{"compound": "Co impurity at the (11-23) symmetric tilt boundary with [1-100] tilt axis in hexagonal close-packed Ru", "system": "one solute atom per 0.83 nm²", "method": "RPBE", "remark": "only its sign in r2SCAN was checked against measurements", "Rice-Wang change in work of separation per solute atom, solute at its most stable site on either fracture surface (negative if embrittling) [eV]": -0.33}
{"compound": "interstitial F solute at the symmetric tilt grain boundary of C11b MoSi2 with boundary plane (112) and tilt axis [1-10]", "system": "one solute atom per 0.82 nm²", "method": "r2SCAN meta-GGA", "remark": "not checked against measurements", "Rice-Wang change in work of separation per solute atom, solute at its most stable site on either fracture surface (negative if embrittling) [eV]": -2.91, "ΔW_sep (solute at its lowest-energy fracture-surface site) [J/m^2]": -0.57, "solute segregation energy to the free surface of MoSi2, interstitial bulk reference, most favourable site on either fracture surface (negative favours segregation) [eV]": -6.16}
{"compound": "F at the fcc Ir Σ7 (321)[-111] symmetric tilt GB", "system": "one solute atom per 0.83 nm²", "method": "RPBE", "remark": "only its sign in r2SCAN was checked against measurements", "Rice-Wang ΔW_sep per solute, no solute migration to a better surface site after cleavage (< 0 embrittling) [eV]": -2.80}
{"compound": "B substituting for Si at the coincidence interface of tetragonal WSi2(110) with Ta-terminated WC-type TaN(0001)", "system": "one solute atom per 0.71 nm², matched at 4:9 surface cells, rotated by 0.2°, TaN strained by 3.1% and 2.3%", "method": "GGA-PBEsol", "remark": "the same calculation in r2SCAN missed its lab check; an idealized interface, with no sites tried inside the TaN; the conductor would break within itself first", "Rice-Wang embrittlement energy per solute atom, signed negative for embrittlers and positive for cohesion enhancers, solute ending up on the WSi2 fracture surface [eV]": 1.03}
{"compound": "Cl at the coincidence interface of Ir(111) with N-terminated wurtzite AlN(000-1)", "system": "one solute atom per 0.77 nm², matched at 4:3 surface cells, rotated by 30°, AlN strained by 1% and 1%", "method": "GGA-PBEsol", "remark": "the same calculation in r2SCAN missed its lab check; an idealized interface, with no sites tried inside the AlN; includes a transfer of charge that parted faces wouldn't have", "Rice-Wang embrittlement energy per solute atom, signed negative for embrittlers and positive for cohesion enhancers, solute ending up on the AlN fracture surface [eV]": -2.78}
{"compound": "manganese atom replacing aluminum at the Σ3 [1-10](111) symmetric tilt grain boundary in NiAl of CsCl type", "system": "one solute atom per 0.57 nm²", "method": "r2SCAN meta-GGA", "remark": "not checked against measurements", "Rice-Wang change in work of separation per solute atom, solute at its most stable site on either fracture surface (negative if embrittling) [eV]": -0.17, "ΔW_sep (solute at its lowest-energy fracture-surface site) [J/m^2]": -0.05, "E_seg^FS (substitutional in bulk NiAl → lowest-energy site on either fracture surface, negative = bound) [eV]": -0.30}
{"compound": "bcc Mo Σ5 (310)[001] symmetrical tilt grain boundary with Ge impurity", "system": "one solute atom per 0.78 nm²", "method": "r2SCAN meta-GGA", "remark": "only its sign was checked against measurements", "Rice-Wang ΔW_sep per solute, no solute migration to a better surface site after cleavage (< 0 embrittling) [eV]": -1.54, "segregation-induced change in ideal work of fracture per unit area, solute staying at its as-cleaved site [J/m^2]": -0.31}
{"compound": "interfacial S in the Rh(111)/N-TiN(111) coincidence interface (N-terminated TiN)", "system": "one solute atom per 1.00 nm², matched at 16:13 surface cells, rotated by 13.9°, TiN strained by -0.4% and -0.4%", "method": "RPBE", "remark": "the same calculation in r2SCAN missed its lab check; an idealized interface, with no sites tried inside the TiN", "Rice-Wang embrittlement energy per solute atom, signed negative for embrittlers and positive for cohesion enhancers, solute ending up on the TiN fracture surface [eV]": 0.69}
{"compound": "F at the Σ3 (111)[1-10] symmetric tilt grain boundary of bcc W", "system": "one solute atom per 0.70 nm²", "method": "GGA-PBEsol", "remark": "only its sign in r2SCAN was checked against measurements", "Rice-Wang change in work of separation per solute atom, solute at its most stable site on either fracture surface (negative if embrittling) [eV]": -3.83}
{"compound": "interstitial H at the coincidence interface of Al3Sc(111) with Si-terminated 3C-SiC(111)", "system": "one solute atom per 1.16 nm², matched at 4:13 surface cells, rotated by 13.9°, SiC strained by 4.1% and 4.1%", "method": "r2SCAN meta-GGA", "remark": "this method missed its lab check; an idealized interface, with no sites tried inside the SiC; the conductor would break within itself first; includes a transfer of charge that parted faces wouldn't have", "Rice-Wang embrittlement energy per solute atom, signed negative for embrittlers and positive for cohesion enhancers, solute ending up on the SiC fracture surface [eV]": -1.30, "change in work of separation per unit area, solute on the SiC fracture surface [J/m^2]": -0.18}
{"compound": "Cu (fcc) sigma-9 (114)[1-10] symmetric tilt boundary containing O", "system": "one solute atom per 1.08 nm²", "method": "GGA-PBEsol", "remark": "only its sign in r2SCAN was checked against measurements", "Rice-Wang change in work of separation per solute atom, solute at its most stable site on either fracture surface (negative if embrittling) [eV]": -1.56}
{"compound": "interstitially dissolved N at the [1-10] symmetric tilt Σ3 (111) grain boundary in CsCl-type RuAl", "system": "one solute atom per 0.62 nm²", "method": "GGA-PBEsol", "remark": "not checked against measurements; the fracture surfaces are metastable", "Rice-Wang change in work of separation per solute atom, solute at its most stable site on either fracture surface (negative if embrittling) [eV]": -2.13}
{"compound": "interstitial hydrogen at the commensurate interface between tetragonal-phase MoSi2(110) and silicon-terminated 3C-SiC(111)", "system": "one solute atom per 0.71 nm², matched at 4:9 surface cells, rotated by 0.1°, SiC strained by -2% and -2.3%", "method": "RPBE", "remark": "the same calculation in r2SCAN missed its lab check; an idealized interface, with no sites tried inside the SiC; includes a transfer of charge that parted faces wouldn't have", "Rice-Wang embrittlement energy per solute atom, signed negative for embrittlers and positive for cohesion enhancers, solute ending up on the SiC fracture surface [eV]": -1.54}
{"compound": "S at the Mo/TiN coincidence phase boundary, (110) plane of Mo against the Ti-terminated (111) plane of TiN", "system": "one solute atom per 0.98 nm², matched at 14:13 surface cells, rotated by 0.8°, TiN strained by 0.2% and -2.7%", "method": "GGA-PBEsol", "remark": "the same calculation in r2SCAN missed its lab check; an idealized interface, with no sites tried inside the TiN", "Rice-Wang strengthening energy per solute atom (positive = strengthening, negative = embrittling), solute remaining on the Mo surface [eV]": -2.91}
{"compound": "Mn at the coincidence interface of Mo(110) with Si-terminated 3C-SiC(111)", "system": "one solute atom per 0.84 nm², matched at 6:5 surface cells, rotated by 19.5°, SiC strained by 2.3% and 0.2%", "method": "r2SCAN meta-GGA", "remark": "this method missed its lab check; an idealized interface, with no sites tried inside the SiC; includes a transfer of charge that parted faces wouldn't have", "Rice-Wang embrittlement energy per solute atom, signed negative for embrittlers and positive for cohesion enhancers, solute ending up on the SiC fracture surface [eV]": -0.06, "change in work of separation per unit area, solute on the SiC fracture surface [J/m^2]": -0.01}
{"compound": "In at the coincidence interface of Cu(111) with Ta-terminated rock-salt TaN(111)", "system": "one solute atom per 0.72 nm², matched at 13:9 surface cells, rotated by 13.9°, TaN strained by -2.3% and -2.3%", "method": "RPBE", "remark": "the same calculation in r2SCAN missed its lab check; an idealized interface, with no sites tried inside the TaN; the partner has distorted; the conductor would break within itself first", "Rice-Wang strengthening energy per solute atom (positive = strengthening, negative = embrittling), solute remaining on the Cu surface [eV]": -0.66}
{"compound": "copper at the coincidence-lattice interface between Mo(110) and bcc Ta(110)", "system": "one solute atom per 0.63 nm², matched at 9:8 surface cells, rotated by 19.5°, Ta strained by 1.1% and 1.1%", "method": "r2SCAN meta-GGA", "remark": "this method missed its lab check; an idealized interface, with no sites tried inside the Ta; an atom of the conductor has entered the other material", "Rice-Wang strengthening energy per solute atom (positive = strengthening, negative = embrittling), solute remaining on the Mo surface [eV]": -1.00, "ΔW_sep per unit area, solute staying with the Mo slab on separation [J/m^2]": -0.25}
{"compound": "carbon at the coincidence interface joining Ru(0001) to β-Si3N4(0001)", "system": "one solute atom per 1.58 nm², matched at 25:3 surface cells, rotated by 30°, Si3N4 strained by 2.6% and 2.6%", "method": "GGA-PBEsol", "remark": "the same calculation in r2SCAN missed its lab check; an idealized interface, with no sites tried inside the Si3N4; includes a transfer of charge that parted faces wouldn't have", "Rice-Wang embrittlement energy per solute atom, signed negative for embrittlers and positive for cohesion enhancers, solute ending up on the Si3N4 fracture surface [eV]": 0.97}
{"compound": "interstitial O at the coincidence interface of Al-terminated θ-CuAl2(001) with O-terminated α-quartz SiO2(0001)", "system": "one solute atom per 1.08 nm², matched at 3:5 surface cells, rotated by 15°, SiO2 strained by 3.5% and -0.4%", "method": "RPBE", "remark": "the same calculation in r2SCAN missed its lab check; an idealized interface, with no sites tried inside the SiO2; the partner has distorted; the conductor would break within itself first; the fracture surfaces are metastable; the bare oxygen-rich face may have a lower form", "Rice-Wang embrittlement energy per solute atom, signed negative for embrittlers and positive for cohesion enhancers, solute ending up on the CuAl2 fracture surface [eV]": 0.24}
{"compound": "interstitial H at the Σ11 (113)[1-10] symmetric tilt grain boundary in L12 Al3Sc", "system": "one solute atom per 1.11 nm²", "method": "RPBE", "remark": "not checked against measurements", "Rice-Wang change in work of separation per solute atom, solute at its most stable site on either fracture surface (negative if embrittling) [eV]": -0.41}
{"compound": "interstitial N at the coincidence interface of B20 CoSi(001) with N-terminated TiN(111)", "system": "one solute atom per 1.15 nm², matched at 6:15 surface cells, rotated by 0°, TiN strained by 1.5% and -2.4%", "method": "RPBE", "remark": "the same calculation in r2SCAN missed its lab check; an idealized interface, with no sites tried inside the TiN; the host has moments that may be an artifact; the interface was relaxed in a higher electronic state", "Rice-Wang embrittlement energy per solute atom, signed negative for embrittlers and positive for cohesion enhancers, solute ending up on the TiN fracture surface [eV]": 0.07}
{"compound": "Ru at the coincidence interface of Cu(111) with N-terminated wurtzite AlN(000-1)", "system": "one solute atom per 0.72 nm², matched at 13:9 surface cells, rotated by 13.9°, AlN strained by -2.2% and -2.2%", "method": "r2SCAN meta-GGA", "remark": "this method missed its lab check; an idealized interface, with no sites tried inside the AlN; the fracture surfaces are metastable; a lower, rearranged form isn't counted; the conductor would break within itself first", "Rice-Wang strengthening energy per solute atom (positive = strengthening, negative = embrittling), solute remaining on the Cu surface [eV]": 0.29, "ΔW_sep per unit area, solute staying with the Cu slab on separation [J/m^2]": 0.06}
{"compound": "Σ5 (310)[001] symmetric tilt coincidence-site-lattice boundary in CsCl-type RhAl with Mn occupying the Rh site", "system": "one solute atom per 0.84 nm²", "method": "r2SCAN meta-GGA", "remark": "not checked against measurements", "Rice-Wang change in work of separation per solute atom, solute at its most stable site on either fracture surface (negative if embrittling) [eV]": -1.35, "ΔW_sep (solute at its lowest-energy fracture-surface site) [J/m^2]": -0.26, "E_seg^FS (substitutional in bulk RhAl → lowest-energy site on either fracture surface, negative = bound) [eV]": -2.15}
{"compound": "sigma-5 (310)[001] symmetric tilt grain boundary in fcc Rh with Ni impurity", "system": "one solute atom per 0.91 nm²", "method": "r2SCAN meta-GGA", "remark": "only its sign was checked against measurements", "Rice-Wang change in work of separation per solute atom, solute at its most stable site on either fracture surface (negative if embrittling) [eV]": -0.25, "ΔW_sep (solute at its lowest-energy fracture-surface site) [J/m^2]": -0.04}